Simulation summary

[DFT-HSE06] Sr2GaOsO6 [R-3]: largest local moment = 1.32 μ_B, μ_0M_s = 0.15 T, energy of the lowest non-ferromagnetic order relative to the ferromagnetic state = -114.3 meV per magnetic atom
[DFT-HSE06] W2MoN6 [I41/amd]: calculated energy gap = 1.14 eV
[r²SCAN+U] CuNi2PtO5 [P2/m]: formation enthalpy = -0.95 eV per atom
[r²SCAN+rVV10] VNi3P3 [Pbca] (remark: the magnetic order is undecided): net magnetic moment μ = 0.00 μ_B/atom
[DFT-r2SCAN] MoMn4C2 [P21]: largest local moment = 2.98 μ_B, μ_0M_s = 0.00 T, magnitude of the spin polarization at the Fermi level = 0.00 %, energy of the lowest non-ferromagnetic order relative to the ferromagnetic state = -51 meV per magnetic atom
[r²SCAN+U] MnFe(PO4)2 [Pmc21]: max. AM spin splitting = 0.13 eV, average altermagnetic spin splitting = 0.015 eV, energy gain of the most stable altermagnetic configuration over the lowest non-altermagnetic one = 1.1 meV per magnetic atom
[r²SCAN+rVV10] SnOS [R-3m]: net magnetic moment μ = 0.00 μ_B/atom
[r²SCAN+U+rVV10] Zn2VO(PO4)2 [I4cm]: density = 3.63 g/cm3, energy above the convex hull of competing phases = 23 meV/atom
[DFT-r2SCAN] Li2BeGeO4 [I-4]: density = 3.56 g/cm3, energy above the convex hull of competing phases = 18 meV/atom, cohesive energy (E_coh) = 5.13 eV per atom
[r²SCAN+U] V5O6 [R-3]: largest local moment = 1.91 μ_B, μ_0M_s = 0.00 T, energy of the lowest non-ferromagnetic order relative to the ferromagnetic state = -165 meV per magnetic atom
[r²SCAN+U+rVV10] BiMnF6 [P42/m]: calculated E_g^dir = 1.76 eV
[r²SCAN+U+rVV10] Cu3FeGaRh3O9 [P3m1]: density = 6.63 g/cm3, energy above the convex hull of competing phases = 29 meV/atom
[r²SCAN+U] La9Ni5O19 [Fmm2]: formation enthalpy = -2.90 eV per atom
[r²SCAN+rVV10] VPo2 (001) surface [C2/m]: electron work function = 4.74 eV
[r²SCAN+U] MgScGaO4 [Imma]: volume = 11.2 A^3/atom
[DFT-r2SCAN] PdB [C2/m]: net magnetic moment μ = 0.00 μ_B/atom
[DFT-r2SCAN] KSiON [Ima2]: net magnetic moment μ = 0.00 μ_B/atom
[r²SCAN+U] Mg11Ti4O16 [C2]: energy gain of the most stable altermagnetic configuration over the lowest non-altermagnetic one = -2.6 meV per magnetic atom
[r²SCAN+rVV10] SrY2Te4 [Cmcm]: density = 5.39 g/cm3, energy above the convex hull of competing phases = 13 meV/atom, cohesive energy (E_coh) = 4.73 eV per atom
[DFT-r2SCAN] Nb3Pd4C3 [P3] (remark: the magnetic order is undecided): net magnetic moment μ = 0.08 μ_B/atom
[DFT-r2SCAN] CrCoGa [P-3m1]: net magnetic moment μ = 0.14 μ_B/atom
[DFT-r2SCAN] Ti10Mn7C2 [I4/mmm] (remark: the magnetic order is undecided): net magnetic moment μ = 0.00 μ_B/atom
[r²SCAN+D4] BiSe2 [C2/m]: bulk modulus = 22 GPa
[DFT-r2SCAN] SrFe4Si2P2 [I4/mmm]: density = 5.73 g/cm3, energy above the convex hull of competing phases = 122 meV/atom, cohesive energy (E_coh) = 4.50 eV per atom, DOS at the Fermi level = 0.34 per eV per atom